Al3Ta (space group I4/mmm), interstitial O next to a vacancy of Ta, D022 structure by RPBE (remark: not checked against measurements) → ΔE_f relative to the most stable O site (Al-rich limit set by E_f = 0 for a native defect) 0.00 eV, ΔE_f relative to the most stable O site (Ta-rich limit set by E_f = 0 for a native defect) 0.13 eV, relative formation energy of O (most stable site = 0) at chemical potentials midway between the two limits 0.00 eV
Pd2Al3 (space group P-3m1), interstitial O, having pushed one Pd off its site by RPBE (remark: not checked against measurements; a lower pair with a displaced host atom isn't counted) → ΔE_f relative to the most stable O site (Pd-rich limit set by E_f = 0 for a native defect) 0.00 eV, ΔE_f relative to the most stable O site (Al-rich limit set by E_f = 0 for a native defect) 0.49 eV, relative formation energy of O (most stable site = 0) at chemical potentials midway between the two limits 0.05 eV